Calculated properties

r²SCAN run on hexagonal CaPtP(11-20) surface [P63/mmc], 8.0 Å thick layer finished: work function = 3.91 eV
HSE run on Cd2HgTe3 [Pmn21] finished: lattice constant a = 4.648 Å, lattice constant b = 13.93 Å, lattice constant c = 6.553 Å, density = 6.328 g/cm³, mean distance to the nearest neighbour = 2.841 Å, shortest distance between two atoms = 2.840 Å
optPBE-vdW run on tetragonal CoAgCu6 [P4/mmm], Ni_Co, substitution level 1/4 finished: density of states within about 0.4 eV of the Fermi level = 0.580 states/eV per atom, spin polarisation near the Fermi level = -44.16 %, net spin moment of the cell = 3.071 μB, largest spin moment on one atom = 1.196 μB
SOGGA run on orthorhombic Ti3Nb13 [Amm2], Mo_Ti (next to 12 Nb and 2 Ti), substitution level 1/6 (remark: doubtful: it includes the strain energy of another functional's geometry) finished: substitution energy = -0.34 eV
PBEsol+DMFT run on cubic Ta3Pd [Pm-3n] finished: largest lasting moment of a d shell in the paramagnet = 0.027 μB, largest instantaneous moment of a d shell = 0.893 μB, mass enhancement of the quasiparticles = 1.007
HSE run on TiSi3C4 [P3m1], Ta substituting for Ti (site 2 of 2), 25% Ta finished: calculated gap between filled and empty levels = 0.000 eV
r²SCAN run on Sc5In2GaN8 [Cm] finished: calculated widest gap near the Fermi level = 1.633 eV, calculated gap between filled and empty levels = 1.633 eV
HSE run on tetragonal InGaS2 [I4/mcm], Cd_Ga, substitution level 1/8 finished: substitution energy = 1.41 eV